Crystal; Symmetry; System; Functional; Remark; Result; measured
C13H14BrCuN3O6; P-1; -; r2SCAN+rVV10; -; "energy above hull 336 meV/atom; cohesive energy 4.74 eV/atom; density 2.04 g/cm³"; -
PbO2; I4/m; -; r2SCAN meta-GGA; -; "energy above hull 76 meV/atom; cohesive energy 3.72 eV/atom; density 7.49 g/cm³; formation energy with spin-orbit coupling -0.804 eV/atom"; "PbO2 (P42/mnm): cohesive energy = 3.34 eV per atom (heats of formation); PbO2 (plattnerite, P42/mnm): density = 9.64 g/cm³, formation enthalpy = -277.4 kJ/mol (298.15 K)"
SrIrAl4Si2; P4/mmm; -; r2SCAN meta-GGA; -; "field gradient Vzz (Sr) 3.31 ×10²¹ V/m²; field gradient's asymmetry (Sr) 0.00; quadrupole coupling size (Sr) 24.4 MHz; highest NQR line (Sr) 4.07 MHz; field gradient Vzz (Al) 2.88 ×10²¹ V/m²; field gradient's asymmetry (Al) 0.83"; -
BaCdAsI; R-3m; -; r2SCAN+rVV10; -; "electron density of states mass 0.43 m_e; effective density of conduction states at 300 K 7e+18 per cm³; distance to the next conduction band 0.56 eV; hole mass 1.1 m_e; hole density of states mass 2.1 m_e; effective density of valence states at 300 K 7.8e+19 per cm³"; -
Cs4Ag3NpBr12; Im-3m; -; r2SCAN+U; -; "states at the Fermi level per eV per atom of its element (Ag 4d) 0.38; states at the Fermi level per eV per atom of its element (Np 6d) 0.016; states at the Fermi level per eV per atom of its element (Np 5f) 0.029; states at the Fermi level per eV per atom of its element (Br 4p) 0.19"; -
La4AlSnO; Cmcm; 119Sn Mössbauer spectrum; r2SCAN meta-GGA; -; "isomer shift against CaSnO3 or SnO2 (Sn) 1.84 mm/s; quadrupole splitting (Sn) 0.52 mm/s; field gradient Vzz (Sn) -5.69 ×10²¹ V/m²; field gradient's asymmetry (Sn) 0.80"; -
KBiZn4O7; P63mc; -; r2SCAN shifted to the HSE06 gap; -; "refractive index at long wavelengths 2.19; electronic permittivity 4.79; refractive index at 589 nm 2.33; birefringence at long wavelengths 0.028; birefringence at 589 nm 0.153; onset of direct absorption at 1 per μm 1.54 eV"; -
Zr3NbPd2; P4/mmm; -; r2SCAN meta-GGA; -; "width of hyperbolic range 0.00 eV; mean interband ε2 from 800 to 2500 nm 60"; -
Au2InSn3; Ibam; -; r2SCAN meta-GGA; -; "colour CIELAB (L*) 86; colour CIELAB (a*) 2; colour CIELAB (b*) 1; colour CIELAB (C*) 2"; -
Sr2InAl3; Cm; -; r2SCAN meta-GGA; -; "unscreened plasma energy of free electrons 2.48 eV; least unscreened plasma energy over polarisations 1.94 eV; lowest plasmon 11.67 eV; sunlight absorbed by an opaque piece 43 %; daylight through a 10 nm film 14 %; width of hyperbolic range 0.00 eV"; -
CaZn3Sb3; P63/m; -; r2SCAN+rVV10; -; "mean Bader charge (Ca) 1.45 e; mean Bader charge (Zn) 0.20 e; mean Bader charge (Sb) -0.69 e"; -
NaYbAs2O7; C2; -; r2SCAN meta-GGA; -; mean electron mass 38.00 electron masses; -
BaGa2Sb2O7; R32; -; r2SCAN meta-GGA; -; distance to the next valence band 0.47 eV; -
Cd2SeS; P-4m2; -; r2SCAN+rVV10; -; "bulk over shear modulus 3.86; longitudinal sound speed 3.87 km/s; transverse sound speed 1.70 km/s; mean sound speed 1.92 km/s; Debye temperature 191 K; minimum lattice thermal conductivity 0.45 W/(m K)"; -
Zr2ZnIn; P4/mmm; -; r2SCAN meta-GGA; -; mean interband ε2 from 800 to 2500 nm 34; -
BaGaSi; P-6m2; -; r2SCAN meta-GGA; -; "width of hyperbolic range 0.20 eV; mean interband ε2 from 800 to 2500 nm 7.7"; -
Cs2VCl4F2; C2/m; -; r2SCAN+U+rVV10 shifted to the HSE06 gap; -; "refractive index at 589 nm (nearly perpendicular to the bc plane) 1.69; refractive index at 589 nm (along b) 1.78; refractive index at 589 nm (at 5° from c) 1.78"; -
Eu2Sn3O8; C2/m; -; r2SCAN meta-GGA; -; "mean Bader charge (Eu) 1.73 e; mean Bader charge (Sn) 2.45 e; mean Bader charge (O) -1.35 e"; -
Rb3TbSc2Se6; C2/m; -; HSE06 hybrid DFT; 4f levels left out; theoretical band gap 2.4 eV; -
Mg2Au2In; P4/mbm; -; r2SCAN meta-GGA; -; "states at the Fermi level per eV per atom of its element (Au 5d) 0.045; states at the Fermi level per eV per atom of its element (In 5s) 0.086; states at the Fermi level per eV per atom of its element (In 5p) 0.45"; -
Pd2Pt2Cu; Immm; -; r2SCAN meta-GGA; -; "resistivity times mean free path along worst axis 15.4 ×10⁻¹⁶ Ω m²; spin polarisation of current 18 %"; -
La3Cd2As6; C2/m; -; r2SCAN meta-GGA; -; "interband ε2 (0.5 eV) 15; interband ε2 (0.75 eV) 6.2; interband ε2 (1 eV) 3.1; interband ε2 (1.25 eV) 8.8; interband ε2 (1.5 eV) 9.5; interband ε2 (2 eV) 8.7"; -
RbTlSiSe2S; C2/m; -; r2SCAN+rVV10; -; "gap slope with pressure -100 meV/GPa; theoretical gap slope with log volume 1.79 eV; theoretical least direct gap slope with log volume 2.44 eV; hydrostatic bulk modulus 17.9 GPa"; -
Li4CrO4; Cmcm; -; r2SCAN + spin-orbit coupling; -; "orbital moments (spins along c, Cr) -0.030 μB; orbital moments (spins along a, Cr) -0.031 μB"; -